Calculated properties

* YThCu6Be4 (space group P6/mmm), (11-20) surface: DFT-r2SCAN surface energy 1.79 J m-2
* Ta4Ni2Rh3Ir7 (space group P-4m2), (001) surface, no spin: DFT-r2SCAN surface energy 3.18 J m-2
* CoAsS (space group P213), (111) surface, no spin: r²SCAN+rVV10 (remark: may be polar) surface energy 1.89 J m-2
* orthorhombic LiCuSnTe₂(201) surface (space group Pnma, No. 62): r²SCAN+rVV10 surface energy 0.37 J m-2
* monoclinic Cu₂SiSe₃(010) surface (space group Cc, No. 9): DFT-r2SCAN surface energy 0.55 J m-2
* orthorhombic RaAg₂GeS₄(001) surface (space group I222, No. 23): r²SCAN+rVV10 surface energy 0.48 J m-2
* triclinic MgTiGe₃O₉(1̄11) surface (space group P1̄, No. 2): DFT-r2SCAN surface energy 1.25 J m-2
* VW (space group Fd-3m), (211) surface: DFT-PBEsol surface energy 3.53 J m-2
* orthorhombic NbAl(111) surface (space group Cmmm, No. 65): DFT-r2SCAN surface energy 1.94 J m-2
* Sc4HfN5 (space group I4/m), (310) surface: DFT-r2SCAN surface energy 1.47 J m-2
* triclinic La₅Sc₃O₁₂(12̄1) surface (space group P1̄, No. 2): DFT-r2SCAN surface energy 0.90 J m-2
* trigonal Co₂Ga₂Rh₃Te₈(0001) surface (space group P3̄m1, No. 164): r²SCAN+rVV10 surface energy 0.16 J m-2
* Ni3Ir13 (space group Amm2), (001) surface: DFT-r2SCAN surface energy 2.43 J m-2
* cubic Sc₂InS₄(100) surface (space group Fd3̄m, No. 227): DFT-r2SCAN surface energy 0.41 J m-2
* rhombohedral Cs₂TiW₃O₁₂(011̄2) surface (space group R3m, No. 160): DFT-r2SCAN surface energy 0.75 J m-2
* Cu2MnGeSe4 (space group Pmn21), (010) surface: DFT-r2SCAN surface energy 0.21 J m-2
* Ca3Zn2Ta2SiO12 (space group I41/acd), (101) surface: DFT-r2SCAN (remark: may be polar) surface energy 1.66 J m-2
* tetragonal Zr₂NbSi₂(201) surface (space group P4/mbm, No. 127): DFT-r2SCAN surface energy 2.17 J m-2
* AcNiC2 (space group P4/nmm), (110) surface, no spin: DFT-r2SCAN surface energy 0.42 J m-2
* Nd8O9Se3 (space group P21/m), (201) surface: DFT-r2SCAN surface energy 0.77 J m-2
* monoclinic Hf₉Ta₇N₂₄(001) surface (space group Pm, No. 6): DFT-r2SCAN surface energy 1.66 J m-2
* Ta5Ag (space group Cmmm), (010) surface: DFT-r2SCAN surface energy 2.37 J m-2
* tetragonal TiTaCo(103) surface (space group I4mm, No. 107): DFT-PBEsol surface energy 2.31 J m-2
* monoclinic Sc₅Se₆S₂(201̄) surface (space group P2₁, No. 4): r²SCAN+rVV10 surface energy 0.56 J m-2
* orthorhombic CsAgZrTe₂S(130) surface (space group Cmcm, No. 63): r²SCAN+rVV10 surface energy 0.41 J m-2
* monoclinic NaCrTiO₄(001) surface (space group P2₁/m, No. 11): DFT-r2SCAN surface energy 0.61 J m-2
* rhombohedral Be₆BN₄(101̄1) surface (space group R3m, No. 160): DFT-r2SCAN (remark: may be polar) surface energy 1.52 J m-2
* tetragonal MoReB₂(001) surface (space group I4₁md, No. 109): DFT-r2SCAN surface energy 2.44 J m-2
* trigonal Ga₃₇As₃₄(21̄1̄1) surface (space group P3, No. 143): r²SCAN+rVV10 surface energy 0.97 J m-2
* hexagonal Y₅Sn₃(101̄0) surface (space group P6₃/mcm, No. 193): DFT-r2SCAN surface energy 1.18 J m-2
* Li5TiN3 (space group Imm2), (101) surface: DFT-r2SCAN (remark: may be polar) surface energy 1.17 J m-2
* Mo4Cr4Tc4Si23 (space group P1), (4-21) surface, no spin: DFT-r2SCAN (remark: may be polar) surface energy 2.06 J m-2